{"compound": "Ga2O3 in the amorphous state", "system": "H atom (neighbours Ga at 1.61 Å (which has 3 O), Ga at 2.16 Å (3 O); nearest O at 2.60 and 2.69 Å) at an O vacancy holding one H (charge 0; as H on metal; the missing O was bonded to 3 Ga; nearest metals Ga at 1.8 Å, Ga at 1.9 Å, Ga at 2.1 Å, Ga at 3.1 Å and Ga at 3.3 Å)", "method": "HSE06 on r2SCAN geometries", "remark": "not checked against measurements; a learned potential made the glass; this form is never the stable one in HSE06", "¹H Fermi contact hyperfine coupling [MHz]": 97, "¹H A-tensor principal value (smallest by absolute value) [MHz]": 85.0, "A_mid(¹H) (hyperfine principal value of intermediate magnitude) [MHz]": 86.0, "A_max(¹H) (hyperfine principal value of largest magnitude) [MHz]": 121}
{"compound": "a-InGaZnO4 at a low density of 5.53 g/cm³", "system": "H atom (neighbours Zn at 1.67 Å (which has 4 O), Zn at 1.72 Å (4 O); nearest O at 2.24 and 2.48 Å) with the most spin in its sphere at interstitial H (charge 0; as H on metal; nearest metals Zn at 1.7 Å, Zn at 1.7 Å, Ga at 3.0 Å, Zn at 3.3 Å and In at 3.4 Å)", "method": "r2SCAN", "remark": "a learned potential made the glass; the structure isn't a minimum in HSE06; this form is never the stable one in HSE06", "¹H Fermi contact hyperfine coupling [MHz]": 598, "¹H A-tensor principal value (smallest by absolute value) [MHz]": 596, "A_mid(¹H) (hyperfine principal value of intermediate magnitude) [MHz]": 597, "A_max(¹H) (hyperfine principal value of largest magnitude) [MHz]": 600}
{"compound": "amorphous InGaZnO_x (In/Ga/Zn molar ratio 5/1/6)", "system": "H that isn't a hydroxyl's at an O vacancy holding one H (charge 0; with one electron trapped on metals)", "method": "LAK on r2SCAN geometries", "remark": "not checked against measurements; a learned potential made the glass; such forms are almost never the stable ones; most sites may ionize in a larger cell; some sites aren't minima in HSE06", "A_iso(¹H) (avg. of 6 sites) [MHz]": 77, "lowest ¹H Fermi contact hyperfine coupling among 6 sites [MHz]": 8, "maximum isotropic ¹H hyperfine coupling constant over 6 sites [MHz]": 297, "1σ dispersion in the isotropic part of the ¹H hyperfine tensor over 6 sites [MHz]": 110}
{"compound": "amorphous InGaZnO_x (In/Ga/Zn molar ratio 1/3/2)", "system": "H atom (neighbours Ga at 1.64 Å (which has 4 O), Zn at 2.02 Å (3 O); nearest O at 2.68 and 2.77 Å) at an O vacancy holding one H (charge 0; as H on metal; the missing O was bonded to 2 Ga and 1 Zn; nearest metals Ga at 1.7 Å, Zn at 2.0 Å, Ga at 2.8 Å, Ga at 3.3 Å and Ga at 3.3 Å)", "method": "HSE06 on r2SCAN geometries", "remark": "not checked against measurements; a learned potential made the glass; it may ionize in a larger cell; this form is never the stable one in HSE06", "¹H Fermi contact hyperfine coupling [MHz]": 5.5, "¹H A-tensor principal value (smallest by absolute value) [MHz]": 4.5, "A_mid(¹H) (hyperfine principal value of intermediate magnitude) [MHz]": 4.7, "A_max(¹H) (hyperfine principal value of largest magnitude) [MHz]": 7.2}
{"compound": "amorphous InGaZnO_x (In/Ga/Zn molar ratio 1/3/6)", "system": "H atom (neighbours Zn at 1.79 Å (which has 5 O); nearest O at 2.39 and 2.60 Å) with the most spin in its sphere at interstitial H (charge 0; as H on metal; nearest metals Zn at 1.8 Å, Ga at 2.8 Å, Zn at 2.9 Å, Zn at 3.0 Å and Zn at 3.2 Å)", "method": "r2SCAN", "remark": "a learned potential made the glass; the structure isn't a minimum in HSE06; this form is never the stable one in HSE06", "¹H Fermi contact hyperfine coupling [MHz]": 1142, "¹H A-tensor principal value (smallest by absolute value) [MHz]": 1140, "A_mid(¹H) (hyperfine principal value of intermediate magnitude) [MHz]": 1142, "A_max(¹H) (hyperfine principal value of largest magnitude) [MHz]": 1145}
{"compound": "amorphous InGaZnO_x (In/Ga/Zn molar ratio 3/1/1)", "system": "H atom (neighbours In at 1.72 Å (which has 4 O), In at 2.18 Å (4 O); nearest O at 2.11 and 2.61 Å) at an O vacancy holding one H (charge 0; as H on metal; the missing O was bonded to 3 In and 1 Ga; nearest metals Ga at 1.6 Å, In at 2.3 Å, In at 2.5 Å, In at 3.6 Å and Ga at 3.8 Å)", "method": "HSE06 on r2SCAN geometries", "remark": "not checked against measurements; a learned potential made the glass; it may ionize in a larger cell; this form is never the stable one in HSE06", "¹H Fermi contact hyperfine coupling [MHz]": 80.7, "¹H A-tensor principal value (smallest by absolute value) [MHz]": 78.4, "A_mid(¹H) (hyperfine principal value of intermediate magnitude) [MHz]": 79.0, "A_max(¹H) (hyperfine principal value of largest magnitude) [MHz]": 84.8}